crystal	symmetry	case	functional	remark	net magnetic moment [μB/atom]
orthorhombic CrOCl	No. 59	2D sheet, 1 layer	rev-vdW-DF2	-	1.00
tetragonal EuAgSeF	No. 129	(101) surface, 11.1 Å film	HSE06 hybrid DFT	-	1.75
orthorhombic TiMn2Pt3	No. 65	(010) surface, 5.9 Å film	DFT-LDA	not the ground state	1.27
rhombohedral La2ZnVO6	No. 148	(11-20) surface, 5.6 Å film	HSE06 hybrid DFT	-	0.10
tetragonal Ti2MoMn3	No. 123	(110) surface, 8.3 Å film	DFT (PBEsol)	-	0.36
Cs4RhO4	C2/m	(010) surface, 9.9 Å film	AM05	-	0.33
tetragonal Sc2ZrCo3	No. 123	(110) surface, 8.8 Å film	r2SCAN meta-GGA	-	0.27
tetragonal PuIn	No. 123	(101) surface, 10.5 Å film	TASK	-	3.00
cubic CoAl	No. 198	(001) surface, 6.8 Å film	DFT (PBEsol)	-	0.31
tetragonal RuCo2CuAl4	No. 139	(100) surface, 9.8 Å film	r2SCAN meta-GGA	-	0.15
monoclinic MgMn2Cl6	No. 12	-	vdW-DF2	not the ground state	1.11
Sc3Mn2IrGe3	Amm2	-	r2SCAN meta-GGA	-	0.76
PtNi2	-	(010)-oriented film, about 11 Å thick, with Co for the outermost Ni	HSE06 hybrid DFT	-	0.93
Na2Fe2OSe2	I4/mmm	(100) surface, 10.0 Å film	HSE06 hybrid DFT	-	1.14
orthorhombic BaCuMnSe3	No. 63	(110) surface, 3.8 Å film	r2SCAN+SOC	-	0.67
Ir8Rh	-	(100)-oriented film, about 8 Å thick ({110} on the underlying cubic axes), with Co for the outermost Ir	r2SCAN meta-GGA	-	0.87
Co2Zn2Ga	P4/mbm	(100) surface, 8.8 Å film	HSE06 hybrid DFT	-	0.55
Nb3Au2	-	(110)-oriented film, about 10 Å thick, with Ti for the outermost Nb	DFT (PBEsol)	-	0.22
triclinic CrCo5	No. 1	-	DFT (PBEsol)	doubtful	0.74
Co5Ga4Al	P4/mmm	(101) surface, 5.6 Å film	HSE06 hybrid DFT	-	0.68
tetragonal CrBr2	No. 136	(001) surface, 5.6 Å film	HISS	-	1.33
NbCrC2	P4/mmm	-	r2SCAN meta-GGA	-	0.61
monoclinic Mn3ReO6	No. 14	-	r2SCAN meta-GGA	not the ground state; doubtful: the run may have ended in a false, metastable or unconverged electronic or spin state	1.01
monoclinic Ni2Fe2Co2Pd	No. 6	-	r2SCAN meta-GGA	-	1.58